r2SCAN gives an O atom (bonded to 1 In, 1 Ga and 1 Zn; 3.25 Å from the defect) at interstitial H (charge -1; as H on metal; nearest metals Ga at 1.6 Å, Zn at 2.0 Å, Ga at 2.6 Å, Ga at 2.9 Å and Ga at 3.0 Å) in amorphous indium gallium zinc oxide with an atomic ratio of In:Ga:Zn = 1:3:2 (remark: such values missed their lab check; a learned potential made the glass; usually not the lowest form at this charge) a quadrupole coupling C_Q of ¹⁷O of 5.27 MHz and a field-gradient asymmetry η of 0.34.

HSE06 on r2SCAN geometries gives an O atom (bonded to 3 In and 1 Zn at 1.99 to 2.39 Å) in amorphous indium gallium zinc oxide with an atomic ratio of In:Ga:Zn = 3:1:2 (melt-quench model no. 6, without defects) (remark: such values missed their lab check; a learned potential made the glass) a quadrupole coupling C_Q of ¹⁷O of -1.87 MHz.